Relaxed structures from a DFT study of the reaction Ni(dmap)2* → Ni(CH3N(CH3)CH2C(CH3)O)(dmap)* + H* on Ni/Si-terminated NiSi(111) precovered with 2.6 H per nm²

They can include metastable forms and reference structures, such as a clean host or a free molecule. Learned potentials proposed many of the starting structures, and made any amorphous part.

A slab (H4Ni56Si64), relaxed in rev-vdW-DF2 with the first 68 atoms held:
124
Lattice="12.7812 0 0 -2.3901 12.0786 0 0 0 27.5" pbc="T T F"
Si 12.391 1.375 6
Si 5.402 4.395 6
Si 11.195 7.415 6
Si 4.207 10.434 6
Ni 7.761 0.351 6.214
Ni 0.773 3.371 6.214
Ni 6.566 6.391 6.214
Ni -0.422 9.41 6.214
Si 2.795 2.331 6.349
Si 8.588 5.351 6.349
Si 1.6 8.37 6.349
Si 7.393 11.39 6.349
Si 8.068 2.721 6.425
Si 1.08 5.741 6.425
Si 6.873 8.76 6.425
Si -0.115 11.78 6.425
Ni 10.09 1.681 6.56
Ni 3.102 4.701 6.56
Ni 8.895 7.721 6.56
Ni 1.907 10.74 6.56
Si 5.46 0.657 6.774
Si 11.253 3.677 6.774
Si 4.265 6.697 6.774
Si 10.058 9.716 6.774
Ni 4.741 2.824 7.511
Ni 10.534 5.844 7.511
Ni 3.546 8.863 7.511
Ni 9.339 11.883 7.511
Ni 1.213 1.257 7.78
Ni 7.007 4.277 7.78
Ni 0.018 7.296 7.78
Ni 5.811 10.316 7.78
Si 7.483 0.404 8.517
Si 0.494 3.424 8.517
Si 6.288 6.443 8.517
Si -0.701 9.463 8.517
Ni 8.646 2.4 8.731
Ni 1.658 5.42 8.731
Ni 7.451 8.439 8.731
Ni 0.463 11.459 8.731
Si 10.668 1.36 8.866
Si 3.16 1.75 8.942
Si 3.68 4.379 8.866
Si 8.953 4.77 8.942
Si 9.473 7.399 8.866
Si 1.965 7.789 8.942
Si 2.485 10.419 8.866
Si 7.758 10.809 8.942
Ni 5.182 0.71 9.077
Ni 10.975 3.73 9.077
Ni 3.987 6.749 9.077
Ni 9.78 9.769 9.077
Si 6.345 2.706 9.291
Si -0.643 5.725 9.291
Si 5.15 8.745 9.291
Si -1.838 11.765 9.291
Ni -0.167 1.853 10.028
Ni 5.627 4.873 10.028
Ni -1.362 7.892 10.028
Ni 4.432 10.912 10.028
Ni 9.087 0.286 10.296
Ni 2.099 3.305 10.296
Ni 7.892 6.325 10.296
Ni 0.903 9.345 10.296
Si 8.368 2.453 11.033
Si 1.38 5.472 11.033
Si 7.173 8.492 11.033
Si 0.185 11.512 11.033
Ni 3.72 1.427 11.236
Ni 2.542 7.484 11.234
Ni 8.322 10.485 11.22
Ni 9.528 4.47 11.255
Si 5.741 0.364 11.413
Si 11.539 3.383 11.414
Si 4.551 6.415 11.438
Si 9.831 6.838 11.43
Si 10.34 9.431 11.44
Si 11.019 0.767 11.5
Si 4.024 3.804 11.46
Ni 4.86 8.776 11.547
Si 2.849 9.838 11.477
Ni -2.134 11.787 11.544
Ni 6.053 2.739 11.567
Ni -0.93 5.764 11.57
Si 7.243 4.727 11.746
Si 0.27 7.747 11.742
Si 1.424 1.724 11.8
Si 6.039 10.782 11.797
Ni 7.692 0.891 12.542
Ni 0.702 3.914 12.536
Ni 6.444 6.928 12.674
Ni -0.539 9.941 12.672
Ni 8.748 8.369 12.826
Ni 1.748 11.384 12.841
Ni 9.946 2.343 12.86
Ni 2.966 5.37 12.856
Si 3.396 1.357 13.629
Ni 10.289 6.445 13.624
Si 2.222 7.424 13.646
Si 8.034 10.419 13.627
Ni 11.574 0.45 13.721
Ni 4.52 3.442 13.665
Si 9.162 4.39 13.651
Ni 3.365 9.509 13.693
Si 5.441 8.593 13.848
Si -1.513 11.616 13.84
Si 6.431 2.309 13.941
Ni 6.846 4.56 13.9
Si -0.578 5.333 13.941
Ni -0.135 7.575 13.887
Ni 1.078 1.749 14.017
Si 11.881 2.856 14.023
Ni 5.677 10.8 14
Si 3.682 11.892 14.001
Si 4.891 5.742 14.104
Si 10.666 8.726 14.085
Si 9.351 0.558 14.225
Si 2.343 3.609 14.222
Si 8.091 6.612 14.281
Si 1.111 9.595 14.277
H 10.453 9.332 15.45
H 4.668 6.329 15.473
H 7.854 6.898 15.739
H 0.871 9.864 15.738
